crystal, system, method, remark, Ead (negative values indicate attraction to the surface) [eV]
H2S on α-cristobalite SiO2(101) with 2.4 trimethylsiloxy and 2.4 OH groups per nm², "coverage 0.61 per nm², intact", RPA+rSE@PBEsol//r²SCAN+rVV10, not checked against measurements; one of several forms of this termination, -0.44